Computed values

[PBE] SnGe (space group #186): structural energy difference relative to the Imm2 form = -16.32 meV/atom
[GW (G0W0 from PBEsol)] YAlN₂ (space group #166): computed Eg = 1.55 eV
[r2SCAN] LuY₂Ni₃Sb₃ (space group #156), -1% uniaxial strain along [11-20]: computed direct gap Eg,dir = 1.101 eV
[PBE] HfFe₄Si₂ (space group #136): volume = 12.5 Å3/atom